Simulation summary

## Ca₄Bi₃Sb [#221], wavelength: 550, thickness: 10
DFT (r2SCAN) results
lowest of the three principal plasma energies: 3.64 eV
energy width ΔE of the transparent range above the lowest plasmon resonance: 0.00 eV
spectral reflectance at 550 nm: 21 %
plasmonic quality factor −ε_1/ε_2 at 550 nm: 0.00
CIELAB L*: 61
a* (+ red, − green): 30

## KBi [#123]
DFT (r2SCAN) results
lowest of the three principal plasma energies: 2.17 eV
fraction of incident solar radiation absorbed by a flat surface: 48 %
plasmonic quality factor −ε_1/ε_2 at 1550 nm: 0.87
spectral reflectance at 1550 nm: 56 %
variation of reflectance R with polarisation at 1550 nm: 25 points
ratio of the second-largest to the largest principal plasma energy: 1

## TaSeS [#186], wavelength: 633, thickness: 200
DFT (r2SCAN) results
lowest of the three principal plasma energies: 0.26 eV
ratio of the second-largest to the largest principal plasma energy: 1
spectral reflectance at 633 nm: 24 %
plasmonic quality factor −ε_1/ε_2 at 633 nm: 0.00
CIELAB L*: 54
a* (+ red, − green): 5

## IrO2 [P-3m1]
DFT (r2SCAN) results
lowest of the three principal plasma energies: 0.68 eV
fraction of incident solar radiation absorbed by a flat surface: 61 %
plasmonic quality factor −ε_1/ε_2 at 633 nm: 0.00
spectral reflectance at 633 nm: 26 %
visible light transmittance of a film 10 nm thick: 89 %